Cu [Fm-3m], ordered Mo-for-Cu substitution (1 per 16 Cu sites), Cu15Mo, no net charge, symmetry Im-3m, stretched along [110], other stresses zero
functional: DFT-r2SCAN
remark: run without spin, though a magnetic state lies lower at the highest stress
interatomic distance for the most elongated Cu–Cu neighbor pair under 0% tensile strain: 2.526 Å
interatomic distance for the most elongated Cu–Cu neighbor pair under 1% tensile strain: 2.556 Å
interatomic distance for the most elongated Cu–Cu neighbor pair under 2.5% tensile strain: 2.603 Å
interatomic distance for the most elongated Cu–Cu neighbor pair under 5% tensile strain: 2.683 Å
interatomic distance for the most elongated Cu–Cu neighbor pair under 6.2% tensile strain: 2.723 Å
interatomic distance for the most elongated Cu–Cu neighbor pair under 6.9% tensile strain: 2.744 Å